- MgZr (P4/mmm): DFT-r2SCAN energy of formation 0.07 eV per atom